formula; case; method; remark; relative energy of the identically strained bulk counterpart (unstrained monoclinic P21/c bulk taken as zero) [meV per cation]; vacuum level step across the film (positive-polarization side minus negative-polarization side) [eV]
polar o-phase (Pca21) ZrO2 (111) film with 5 layers of metal ions and vacuum on both sides; polar axis ∥ c, biaxial strain ε = +1.5%, uncapped; LDA on r2SCAN+rVV10 geometries; not checked against measurements; 77.5; -1.08